Simulation summary

the reaction Rh(CH2CHCH2)3(g) + 51/2 O3(g) → Rh(s) + 9 CO2(g) + 51/2 O2(g) + 15/2 H2O(g) was studied in ωB97M(2) with measured sublimation enthalpies (remark: the same calculation in ωB97M-V missed its lab check), where its reaction enthalpy at 298 K equals -104.07 eV.
the reaction Ni(PF3)4(g) + 2 SiH3Cl(g) → NiSi(s) + 4 PF3(g) + SiCl2(g) + 3 H2(g) was studied in ωB97M(2) with measured sublimation enthalpies and rev-vdW-DF2's formation energy of the solid (remark: the same calculation in ωB97M-V missed its lab check), where its reaction enthalpy at 298 K equals 3.99 eV.